{"compound": "InAg2", "space_group": "Cm", "system": "(001) in-plane biaxial strain of +1.2%", "method": "r2SCAN meta-GGA", "volume [Å³/atom]": 19.3}
{"compound": "SnSrLi2S4", "space_group": "I-42m", "system": "pressure: 2 GPa", "method": "r2SCAN meta-GGA", "mean electron effective mass [m_e]": 0.72}